First-principles data

MnZrO$_{3}$ [R3c]
functional: r2SCAN meta-GGA
maximum longitudinal piezoelectric strain coefficient: 3.8 pC/N
largest e$_{33}$ over all crystal orientations: 0.48 C/m2
maximum effective transverse piezoelectric coefficient e$_{31}$,f: 0.79 C/m2
hydrostatic piezoelectric strain constant: 1.5 pC/N
lowest eigenvalue of the piezoelectric strain tensor d$_{3jk}$ (field along polar axis 3): -1.7 pC/N
maximum shear-mode piezoelectric charge coefficient: 8.6 pC/N

Rh3Pd2 [R-3m]
functional: r²SCAN+rVV10
modulus of elasticity in shear: 105 GPa
Young's modulus of elasticity: 277 GPa

CeNi$_{2}$Al [P6$_{3}$/mmc]
functional: Ziman's formula (on r²SCAN's electron-phonon coupling, with PBEsol's spin-orbit correction)
temperature coefficient of the phonon-limited resistivity at 300 K (r2SCAN, with any spin-orbit correction): 0.355 % per K

zincblende BePo [F-43m]
functional: derived from AMSET without the carriers' screening of phonons (r²SCAN's bands fitted to HSE06's, with spin-orbit coupling), and from the phonons' Boltzmann equation (r²SCAN)
maximum p-type thermoelectric figure of merit at 600 K (κ$_{L}$ scaled from 300 K): 0.066

V5Ru2Os [I4/mmm]
functional: r²SCAN+rVV10
modulus of elasticity in shear: 124 GPa
Young's modulus of elasticity: 323 GPa

In$_{3}$AsTe$_{6}$ [P-1]
functional: DD-r²SCANH with spin-orbit coupling
E$_{g}$^dir − E$_{g}$ (DD-r2SCANH): 0.12 eV

Al2Ge4O11 [P-1]
functional: r²SCAN+rVV10
K$_{0}$: 191 GPa

Nd2Sn2O7 [Fd-3m]
functional: r2SCAN meta-GGA
total (electronic + ionic) dielectric constant: 17.0